| crystal | symmetry | case | theory | result |
|---|---|---|---|---|
| Li<sub>2</sub>AgIn | #225 | - | PET-OMAD-S (machine-learned potential) | ΔH<sub>f</sub> -0.3 eV/atom |
| Sb<sub>4</sub>S<sub>3</sub>Te<sub>3</sub> | #12 | +1% biaxial strain in the (001) plane | PBE+D3(BJ) | elastic strain energy 1.045 meV per atom; ⟨σ<sub>∥</sub>⟩ (tension positive) 0.607 GPa |
| SnWS<sub>2</sub>Se<sub>2</sub> | #10 | at 4 GPa | rev-vdW-DF2 | atomic volume 21 Å3/atom |
| LiBO<sub>2</sub> | #14 | at 4 GPa | GGA-PBEsol | static k value 6 |
| Zr<sub>5</sub>CN<sub>4</sub> | #87 | - | PET-OMat-S (machine-learned potential) | atomic volume 12 Å3/atom |
| MgZn<sub>3</sub>O<sub>4</sub> | #160 | -1% uniaxial strain along [1-100] | MACE-MPA-0+D3(BJ) (machine-learned potential) | elastic strain energy 0.433 meV per atom; applied uniaxial stress (σ > 0 for tension) -1.122 GPa |
| Ga<sub>2</sub>Al<sub>2</sub>SnO<sub>8</sub> | #12 | +1% biaxial strain in the (001) plane | GGA-PBEsol | elastic strain energy 1.922 meV per atom; ⟨σ<sub>∥</sub>⟩ (tension positive) 3.109 GPa |
| KLaRu<sub>2</sub>O<sub>6</sub> | #123 | +2.4% uniaxial strain along [001] | GGA-PBE | atomic volume 12 Å3/atom |
| TiNbRu4RhAl3 | Amm2 | - | PET-OMat-S (machine-learned potential) | ΔH<sub>f</sub> -0.7 eV/atom |
| Li<sub>3</sub>Ag<sub>5</sub>O<sub>4</sub> | #12 | on the lattice of In3Ag5O4 | HSE | theoretical lowest direct bandgap 1.670 eV |
| LaHF | #216 | at 12 GPa | GGA-PBEsol | softest optical mode frequency at q = 0 (negative if unstable) 320.4 cm⁻¹ |
| GeSiC<sub>2</sub> | #156 | -1% biaxial strain in the (0001) plane | GFN1-xTB (tight binding) | atomic volume 12 Å3/atom |